rev-vdW-DF2 predicts that solid C12H28GeO4 (SMILES CC(C)[O][Ge]([O]C(C)C)([O]C(C)C)[O]C(C)C) (molecular crystal, space group I41/a, 2 formula units per primitive cell) (remark: this method missed its lab check on differences between like compounds) has a zero-point energy change on sublimation of -3.8 kJ mol⁻¹.

r²SCAN+rVV10 predicts that a 2-atom Pd cluster on α-cristobalite SiO2(101) with 4.9 single silanols per nm² (lowest form found, unreacted with the surface) (remark: this method missed its lab check; this method wrongly makes the bulk metal magnetic) has an E/atom above the bulk metal of 2.72 eV.

LC-ωPBE-D3(BJ)/SMD//B3LYP-D4 gives aqueous-phase scission of the silicon–germanium bond in Si(GeH3)2(OH)-GeH3 (a molecular model for SiGe) by HF (plus 3 explicit H2O, etchant conc. 1 M, proceeding associatively) (remark: this method missed its lab check; ωB97M-V's barriers for Ge and SiGe are far above those from measured etch rates) a Gibbs free energy barrier at 25 °C (largest rise from the reactants or any preceding minimum) of 92.7 kJ mol⁻¹ and a decadic logarithm of the Eyring–Polanyi rate per bond in s⁻¹ at 25 °C with etchant at 1 mol dm⁻³ of -3.4.

r²SCAN+rVV10 gives a wurtzite ZnO (11-20) slab model (space group P63mc, 10 cation layers, no substrate) (each surface carrying 2 added H2O per 29 Å²) (remark: not checked against measurements; sensitive to the arrangement of H) an effective CN in cation plane 1, counted from the surface of higher vacuum energy of 3.9, an effective CN in cation plane 2, counted from the surface of higher vacuum energy of 4.0, an effective CN in cation plane 3, counted from the surface of higher vacuum energy of 4.0, an effective CN in cation plane 4, counted from the surface of higher vacuum energy of 4.0, an effective CN in cation plane 5, counted from the surface of higher vacuum energy of 4.0 and an effective CN in cation plane 6, counted from the surface of higher vacuum energy of 4.0.

HSE06 predicts that monoclinic HfO2 of space group P21/c doped with Ta at a 3.12% cation-site fraction and N at a 1.56% anion-site fraction (relaxed lattice parameters and positions (zero stress), one Hf31TaO63N SQS, no configurational averaging) (remark: not checked against measurements) has a minimum pseudocubic lattice parameter of 5.122 Å, an intermediate edge length of the pseudocubic cell of 5.168 Å and a largest pseudocubic lattice parameter of 5.302 Å.

detailed balance with unit sticking on optB88-vdW//rev-vdW-DF2 gives CH2NH* on Al-terminated Al3Ta(110) (remark: the same calculation in rev-vdW-DF2 missed its lab check on binding energies) a common logarithm of the desorption rate coefficient k_des in s⁻¹ at 200 °C of 1.8, a common logarithm of the desorption rate coefficient k_des in s⁻¹ at 300 °C of 4.6 and a common logarithm of the desorption rate coefficient k_des in s⁻¹ at 400 °C of 6.5.

LAK on r²SCAN geometries predicts that an O atom (of a hydroxyl; neighbours Zn at 1.94 Å (which has 5 O), In at 2.41 Å (5 O); H at 0.971 Å; 0.97 Å from the defect) at interstitial H (charge -1; as a hydroxyl; nearest metals Zn at 2.3 Å, Ga at 2.3 Å, In at 2.5 Å, Ga at 2.8 Å and In at 2.8 Å) in amorphous InGaZnO4 cooled from the melt at 3 K/ps (remark: such values missed their lab check; a learned potential made the glass; it may ionize in a larger cell; metals trap two of the electrons, and in HSE06 such forms are almost never as stable as charge +1) has a ¹⁷O C_Q of 5.62 MHz and an asymmetry parameter η of the electric field gradient tensor of 0.89.

r²SCAN+rVV10 gives wurtzite AlN co-doped with Zn (16.7% of cation sites) and Zr (16.7% of cation sites) (relaxed lattice parameters and positions (zero stress), one Al32Zn8Zr8N48 SQS, no configurational averaging) a mean Bader net atomic charge on aluminum of 2.49 e, a mean Bader net atomic charge on zinc of 1.09 e, a mean Bader net atomic charge on zirconium of 2.29 e and a mean Bader net atomic charge on nitrogen of -2.23 e.

PBE0-D3(BJ)/SMD//B3LYP-D4 predicts that the aqueous reaction H2O + H4O7Si4 (SMILES O[Si]12O[SiH]3O[SiH](O[SiH](O3)O1)O2) → H6O8Si4 (SMILES O[SiH]1O[SiH]2O[SiH](O1)O[Si](O)(O)O2) (non-ionized species at 1 mol·L⁻¹ in pure water, solvent not modeled explicitly) (remark: checked against only a few measurements) has a ΔG_rxn at 25 °C of -48.8 kJ mol⁻¹.

GGA-PBEsol gives Ca-doped tetragonal (P42/nmc) HfO2 with Ca on 6.25% of cation sites and compensating vacancies on 3.12% of O sites (0% biaxial strain relative to the polar phase's (111) plane, lowest-energy orientation for this phase, one Hf30Ca2O62 SQS cell) (remark: not checked against measurements; the tetragonal cell is distorted, and is tetragonal only on average) a minimum pseudocubic lattice parameter of 5.090 Å, an intermediate edge length of the pseudocubic cell of 5.114 Å and a largest pseudocubic lattice parameter of 5.144 Å.

ωB97X-D3(BJ) predicts that gaseous SeF4 (name: selenium tetrafluoride) has a ZPE correction of 0.267 eV, a harmonic wavenumber of the lowest-frequency vibration of 170 1/cm and a harmonic wavenumber of the highest-frequency mode of 768 1/cm.

transition-state theory on HSE06-D3(BJ)//r²SCAN+rVV10 predicts that tricarbonyl(trimethylenemethane)ruthenium adsorbed on a full inhibitor layer of trimethoxy(propyl)silane (bound by Si(nPr)(OMe)3 + H* → SiC5H13O2* + CH4O; 2.5 per nm²) on a-HfO2 with an OH site density of 6.7 sites/nm² (in-plane cell area 1.19 nm², pressure of the gas 10 Pa) (remark: not checked against measurements; one patch of a glass that a learned potential made; with estimated vibrations) has a log10(equilibrium coverage) of the molecularly adsorbed species at 250 °C, as a fraction of sites and with reactions neglected of -9.5.